| crystal | case | functional | remark | result |
|---|---|---|---|---|
| antipolar orthorhombic (Pbca) ZrO2 doped with 6.25 cat.% Sc, charge-compensated by oxygen vacancies on 1.56% of the O sites | ε_xx = ε_yy = +2% referred to the polar phase's (111) plane, this phase's own lowest-energy orientation, one SQS realization, Zr30Sc2O63 | r2SCAN+rVV10 | - | mean Bader net atomic charge on scandium 2.12 e; mean Bader net atomic charge on zirconium 2.69 e; mean Bader net atomic charge on oxygen -1.35 e |
| O-deficient, Sc-doped monoclinic ZrO2 (P21/c), 6.25% of cation sites holding Sc and 1.56% of O sites empty for charge neutrality | no applied stress, one SQS realization with cell contents Zr30Sc2O63 | r2SCAN+rVV10 | - | mean Bader net atomic charge on scandium 2.11 e; mean Bader net atomic charge on zirconium 2.68 e; mean Bader net atomic charge on oxygen -1.34 e |
| O-deficient, Sc-doped monoclinic HfO2 (P21/c), 6.25% of cation sites holding Sc and 1.56% of O sites empty for charge neutrality | ε_xx = ε_yy = -1% referred to the polar phase's (111) plane, this phase's own lowest-energy orientation, one SQS realization, Hf30Sc2O63 | r2SCAN+rVV10 | the monoclinic phase is strongly distorted | mean Bader net atomic charge on scandium 2.11 e; mean Bader net atomic charge on hafnium 2.73 e; mean Bader net atomic charge on oxygen -1.36 e |
| polar orthorhombic (Pca21) ZrO2 with Sc on 3.12% of the cation sites and Cl on 1.56% of the anion sites | stress-free, one quasi-random Zr31ScO63Cl cell | r2SCAN+rVV10 | - | mean Bader net atomic charge on scandium 2.07 e; mean Bader net atomic charge on zirconium 2.69 e; mean Bader net atomic charge on oxygen -1.34 e; mean Bader net atomic charge on chlorine -0.69 e |